Simulation summary

ordered Mg3In0.75Ga0.25 [P4/mmm, tetragonal] | DFT (r2SCAN) | colour CIELAB (L*): 92 | colour CIELAB (a*): 2 | colour CIELAB (b*): 0.00 | colour CIELAB (C*): 2
ordered LiTe0.5S1.5 [P21/c, monoclinic] | r2SCAN shifted to the HSE06 gap | calculated onset above band gap: 0.24 eV | onset of direct absorption at 10 per μm: 2.63 eV | direct absorption at 589 nm: 1.3 per μm | efficiency of an ideal solar cell 0.5 μm thick by direct absorption: 20.9 %
orthorhombic diantimony trioxide [Pccn, orthorhombic] | DFT (r2SCAN) | field gradient Vzz (Sb): -37.8 ×10²¹ V/m² | field gradient's asymmetry (Sb): 0.36 | quadrupole coupling size (Sb): 496 MHz | highest NQR line (Sb): 145 MHz
HfAgAuZn [F-43m, cubic] | DFT (r2SCAN) | absorption of a small sphere in water (400 to 700 nm): 17 μm²/μm³ | absorption of a small sphere in water (700 to 1350 nm): 5.2 μm²/μm³
Sr8Zn2In [C2/m] | DFT (r2SCAN) | plasma frequency: 1.85 eV | rms Fermi velocity: 3.16 ×10⁵ m/s | resistivity times mean free path: 48.6 ×10⁻¹⁶ Ω m² | lowest plasma frequency: 1.75 eV | highest plasma frequency: 1.98 eV | resistivity times mean free path along best axis: 42.7 ×10⁻¹⁶ Ω m²
NbMo2Se4S2 [R3m, rhombohedral] | r2SCAN+rVV10 | shear modulus: 30.8 GPa | Young's modulus: 77.0 GPa | Poisson ratio: 0.25 | density: 6.05 g/cm³ | hydrostatic bulk modulus: 39.5 GPa | universal anisotropy index: 4.8
NaZnIn(SO4)3 [R3c] | DFT (r2SCAN) | quadrupole coupling size (Zn): 0.397 MHz | highest NQR line (Zn): 0.119 MHz | field gradient Vzz (In): 0.47 ×10²¹ V/m² | field gradient's asymmetry (In): 0.00 | quadrupole coupling size (In): 8.78 MHz | highest NQR line (In): 1.46 MHz
Fe3Ni4Rh [Pmma, orthorhombic] | DFT (r2SCAN) | states at the Fermi level per eV per atom of its element (Fe 3d): 0.65 | states at the Fermi level per eV per atom of its element (Ni 3d): 0.50 | states at the Fermi level per eV per atom of its element (Rh 4d): 0.57
Mn6O5F7 [P1, triclinic] | r2SCAN+U | mean Bader basin volume (Mn): 8.3 Å³ | mean Bader basin volume (O): 13.3 Å³ | mean Bader basin volume (F): 12.4 Å³
IrZnGe [P4/nmm, tetragonal] | DFT (r2SCAN) | interband ε2 (0.5 eV): 2.5 | interband ε2 (0.75 eV): 2.7 | interband ε2 (1 eV): 3.3 | interband ε2 (1.25 eV): 5.7 | interband ε2 (1.5 eV): 11 | interband ε2 (2 eV): 13
Ta2NbAl [P4/mmm, tetragonal] | DFT (r2SCAN) | quadrupole coupling size (Nb): 17.0 MHz | highest NQR line (Nb): 2.83 MHz | field gradient Vzz (Al): 0.90 ×10²¹ V/m² | field gradient's asymmetry (Al): 0.00 | quadrupole coupling size (Al): 3.19 MHz | highest NQR line (Al): 0.956 MHz
ZrCu7In5 [Imm2] | DFT (r2SCAN) | reflectance (450 nm): 58 % | reflectance (550 nm): 54 % | reflectance (633 nm): 58 % | reflectance (650 nm): 59 %
Ti2NbMo [C2/m] | DFT (r2SCAN) | energy of formation: -0.02 eV/atom
RbTlMnBr4 [P21/m, monoclinic] | r2SCAN+U+rVV10 | mean electron mass: 0.96 m_e
Zr4ZnAlN2 [P-6m2, hexagonal] | DFT (r2SCAN) | field gradient Vzz (Zn): -11.3 ×10²¹ V/m² | field gradient's asymmetry (Zn): 0.00 | quadrupole coupling size (Zn): 33.4 MHz | highest NQR line (Zn): 10.0 MHz | field gradient Vzz (Al): -5.04 ×10²¹ V/m² | field gradient's asymmetry (Al): 0.00
ordered Cs0.5Rb1.5MgPb [Pm, monoclinic] | DFT (r2SCAN) | electrons per atom (filled shells, Cs 5p): 6.0 | band centre from the valence band top (filled shells, Cs 5p): -10.00 eV | electrons per atom (filled shells, Rb 4p): 6.0 | band centre from the valence band top (filled shells, Rb 4p): -12.66 eV | electrons per atom (filled shells, Pb 6s): 1.8 | band centre from the valence band top (filled shells, Pb 6s): -7.83 eV